Calculations on Al<sub>2</sub>Fe<sub>25</sub> [R-3m, no. 166] (far pair) with DFT-PBEsol (remark: doubtful: the cells may differ in a second way, such as a distortion that only some of them made, so their differences needn't come from the stated change) yield a pair interaction energy E<sub>int</sub> (negative values indicate attraction) of 0.276 eV. With DFT-HSE06, we obtain for Ba<sub>9</sub>LaAu<sub>4</sub>Bi<sub>2</sub> [P1, no. 1] (close pair) (remark: doubtful: it includes the strain energy of another functional's geometry) a pair interaction energy E<sub>int</sub> (negative values indicate attraction) of -0.404 eV. With PET-OMat-S (machine-learned potential), we obtain for TaPd<sub>11</sub>Sn<sub>4</sub> [P4/mmm, no. 123] (middle pair) a pair interaction energy E<sub>int</sub> (negative values indicate attraction) of 0.176 eV. With SevenNet-l3i5 (machine-learned potential), we obtain for Ta<sub>9</sub>Pd<sub>25</sub>Si<sub>2</sub> [Immm, no. 71] (middle pair) a pair interaction energy E<sub>int</sub> (negative values indicate attraction) of -0.152 eV. Calculations on Rb<sub>9</sub>BaCu<sub>2</sub>Sb<sub>4</sub> [P1, no. 1] (middle pair) with HSE12 (remark: doubtful: it includes the strain energy of another functional's geometry) yield a pair interaction energy E<sub>int</sub> (negative values indicate attraction) of -0.934 eV. Calculations on Bi<sub>8</sub>Se<sub>5</sub>Cl [R-3m, no. 166] (far pair) with rSCAN (remark: doubtful: it includes the strain energy of another functional's geometry) yield a pair interaction energy E<sub>int</sub> (negative values indicate attraction) of 0.245 eV. Calculations on Ca2Mg25Sc18Ru9 [Cm] (close pair) with DFT-HSE06 (remark: doubtful: it includes the strain energy of another functional's geometry) yield a pair interaction energy E<sub>int</sub> (negative values indicate attraction) of 0.332 eV. Calculations on GaAl<sub>5</sub>GeBN<sub>8</sub> [P1, no. 1] (close pair) with DFT-HSE06 (remark: doubtful: it includes the strain energy of another functional's geometry) yield a pair interaction energy E<sub>int</sub> (negative values indicate attraction) of -1.250 eV.